- Co2Pt2Ni3 (No. 160): GAM (remark: doubtful: it includes the strain energy of another functional's geometry) formation energy 0.05 eV per atom
- CrCo2Ge (No. 123), +0.8% (110) biaxial strain: PET-OMat-S (machine-learned potential) energy relative to the unstrained cell 0.892 meV/atom, mean in-plane stress, positive in tension 1.577 GPa
- Ta2VS6 (P-31m): r2SCAN+D3(BJ) (remark: doubtful) volume 19.4 Å³ per atom
- LaAgSb (No. 194): PBEsol elastic constant C44 48.98 GPa, Poisson's ratio (Hill average) 0.263, longitudinal speed of sound in a polycrystal 3.931 km/s, transverse speed of sound in a polycrystal 2.229 km/s, elastic Debye temperature 249.1 K
- HfPd8 (I4/mmm), +3% uniaxial strain along [001], other dimensions held: HSE06 calculated band gap 0.00 eV
- WMo2S6, sheet: rev-vdW-DF2 electron affinity 4.34 eV
- RbTlIn2Cl4 (No. 10): LDA (remark: doubtful) mean electron effective mass 0.37 electron masses
- Pt10PbGe (No. 47): PBEsol (remark: without LO-TO splitting) highest zone-center phonon frequency 196 cm⁻¹
- boron nitride (BN) (No. 42), under +4.5% shear between [100] and [010]: r2SCAN+rVV10 hole mass (harmonic mean over directions) 0.916 m_e, energy relative to the unstrained cell 0.733 meV/atom, shear stress 0.589 GPa
- Nb3WMo3 (No. 42), -2.25% axial strain in the [010] direction: optB88-vdW density of states within about 0.2 eV of the Fermi level 0.614 states/eV per atom
- Ni2Pd4Co3In3 (No. 156): PBEsol volume 14.2 Å³ per atom
- Hf6Sn2As (No. 189): PBEsol formation energy -0.58 eV per atom
- Zr2PdMn3Al2 (P3m1), spins ferromagnetic: HSE06 volume 18.0 Å³ per atom
- MgSbAlTe4 (No. 82): PBEsol calculated band gap 0.00 eV
- ordered Sc3Al0.5Ga0.5O (No. 69): vdW-DF-C09 density of states within about 0.2 eV of the Fermi level 0.567 states/eV per atom
- V5RhSi2 (P-4m2): PBEsol density of states within about 0.2 eV of the Fermi level 0.687 states/eV per atom
- SrMgAg5 (I-4m2), +1% biaxial strain in the (001) plane: r2SCAN lattice constant a 7.337 Å, lattice constant c 5.448 Å, density 7.375 g/cm³, mean distance to the nearest neighbour 2.855 Å, shortest distance from Mg to its first shell of neighbours 2.724 Å, longest distance from Mg to its first shell of neighbours 2.988 Å
- CaOF (No. 12), +1.2% (001) biaxial strain: B3LYP calculated smallest direct gap 6.555 eV
- LaVGeN (No. 129): PET-OMat-S (machine-learned potential) shear modulus (Hill average) 67.06 GPa, Young's modulus (Hill average) 170.7 GPa, elastic constant C11 171.8 GPa, elastic constant C12 106.1 GPa, elastic constant C13 72.30 GPa, elastic constant C33 293.2 GPa
- Nb5Mo (No. 65): r2SCAN density of states within about 0.2 eV of the Fermi level 1.214 states/eV per atom
- ScSbSe3, sheet, strained -0.8% along both in-plane axes: r2SCAN lowest optical phonon at the zone centre (negative if imaginary) 55.07 cm⁻¹
- NaCaLuH6 (No. 174): BEEF-vdW mean electron effective mass 1.10 electron masses
- ordered Bi2Se0.5S0.5Te2 (No. 6): PET-MAD-S 1.6+D3(BJ) (machine-learned potential) volume 32.4 Å³ per atom
- CsUCuSe3 (No. 63), +0.5% (100) biaxial strain: PBEsol net magnetic moment 0.33 μB per atom